Simulation summary

1. Ti6GeTe2 (P-62m): PBEsol (remark: the magnetic order is undecided) largest atomic moment 0.20 μB, magnetisation 0.09 T, size of the spin polarisation at Fermi level 29 %, lead of parallel spins over the best other order 2 meV per magnetic atom
2. Rb7V2F11 (I4/mmm): r2SCAN density 3.99 g/cm³, energy above competing phases 11 meV/atom, cohesive energy 4.20 eV/atom
3. Ba2YAlSe5 (P21/m): HSE06 calculated band gap 1.87 eV
4. Sc2OsSi (Fm-3m): PBE density 7.52 g/cm³, energy above competing phases 191 meV/atom, cohesive energy 5.79 eV/atom, states at Fermi level 0.37 per eV per atom
5. KNa2Ni3O6 (C2/m), double counting: following, kelvin: 600: PBEsol+DMFT at 600 K, paramagnetic gap of the paramagnet by DMFT 0.2 eV, paramagnet's largest lasting local moment along one axis by DMFT 1.0 μB, largest instantaneous local moment along one axis by DMFT 1.36 μB
6. Ti5CuSb2 (I4/mcm): PBE density 6.46 g/cm³, energy above competing phases 0 meV/atom, cohesive energy 4.81 eV/atom, states at Fermi level 1.10 per eV per atom
7. Cs2Li5Zn2Cl11 (R3), compare: mixture: PBE volume in PBE 28.47 Å³ per atom, formation energy in PBE -1.702 eV per atom
8. MgScO(BO3) (Cm): PBE formation energy -2.94 eV per atom